compound  system  functional  remark  harmonic vibrational frequency [cm^-1]
(101)-oriented alpha-cristobalite SiO2 with 4.9 Q3 Si-OH surface sites per nm²  band of the bend of OH bonded to Hf and Ta (mixed with the Hf-O stretch of O bonded to Hf and Ta; the lower in wavenumber of 2 such; one mode per cell) at the reacting site after the step Ta-O-H* + HfCl4 → Ta-O-HfCl3* + HCl (earlier: TaCl5 binds at O-H and loses Cl as HCl, then H2O replaces the grafted group's Cl with OH, releasing HCl (four times)), cell area 1.6 nm²  r2SCAN+rVV10  such values missed their lab check in r2SCAN+rVV10; the product may have lower forms  537